First-principles data

r2SCAN predicts that MgIn2Se4 (I422) (at 4 GPa) has a lattice constant a of 7.193 angstrom, a lattice parameter c of 6.537 angstrom, a density of 5.596 g/cc, a mean nearest-neighbour (NN) spacing of 2.650 angstrom and a mean distance between the selenium site and the 2 closest atoms of 2.580 angstrom.

HSE06 gives β-MoSi2 (P6222) (+1.5% uniaxial strain along [0001]) a lattice constant a of 4.555 angstrom, a lattice parameter c of 6.646 angstrom, a density of 6.347 g/cc, a mean nearest-neighbour (NN) spacing of 2.571 angstrom, a minimum distance from Mo to its nearest neighbors of 2.582 angstrom and a distance from molybdenum to the furthest atom in its first coordination sphere of 2.651 angstrom. In the lab, unstrained MoSi2 (C40, hexagonal, P6222) shows a density of 6.29 g/cm³ (X-ray). In the lab, unstrained MoSi2 (β, CrSi2 type, P6222) shows a = 4.596, c = 6.55 Å.

r2SCAN gives ordered In₀.₈Ga₀.₂N (I4̄m2) a lattice constant a of 3.459 angstrom, a lattice parameter c of 24.63 angstrom, a density of 6.752 g/cc and a mean nearest-neighbour (NN) spacing of 2.109 angstrom.

r2SCAN gives Pb₃SeTe₂ (Cmmm) (at 8 gigapascals) a lattice constant a of 5.361 angstrom, a b lattice parameter of 15.98 angstrom, a lattice parameter c of 3.699 angstrom, a density of 10.02 g/cc, a mean nearest-neighbour (NN) spacing of 3.181 angstrom and a minimum distance from Pb to its nearest neighbors of 3.106 angstrom.

r2SCAN predicts that Zr₂₇O₄₉ (P3m1) ((112̄0) in-plane biaxial strain of +1.6%) has a lattice constant a of 3.609 angstrom, a lattice parameter c of 80.86 angstrom, a density of 6.007 g/cc, a mean nearest-neighbour (NN) spacing of 2.173 angstrom, a minimum distance from O to its nearest neighbors of 2.098 angstrom and a distance from oxygen to the furthest atom in its first coordination sphere of 2.617 angstrom.

HSE06 predicts that Cs₂Hg₂Te₃ (C2/m) has a lattice constant a of 16.11 angstrom, a b lattice parameter of 4.778 angstrom, a lattice parameter c of 9.821 angstrom, a density of 5.727 g/cc, a mean nearest-neighbour (NN) spacing of 3.088 angstrom and a β (conventional cell) of 126.3 degrees.

r2SCAN gives La₂FeZnO₆ (R3̄) a lattice constant a of 5.574 angstrom, a lattice parameter c of 13.31 angstrom, a density of 6.886 g/cc and a mean nearest-neighbour (NN) spacing of 2.041 angstrom.

PBEsol predicts that SrBaHfVO₆ (F4̄3m) (spin-polarized, FM) has a lattice constant a of 7.983 angstrom, a density of 7.187 g/cc and a mean nearest-neighbour (NN) spacing of 2.122 angstrom.